Q: What does r2SCAN+rVV10 give for the reaction PH3(g) → PH2* + H* (dissociative adsorption) at two neighbouring top atoms (bare Si and bare Si) on otherwise H-covered Si(111) (1.15 nm² cell)?
A: The d(P–Si) at the TS (bond formed) is 2.27 Å, the d(H–Si) at the TS (bond formed) is 2.07 Å, the TS bond length of the P–H bond that is cleaved is 1.58 Å and the lower bound on the imaginary frequency of the transition state is 476 cm⁻¹.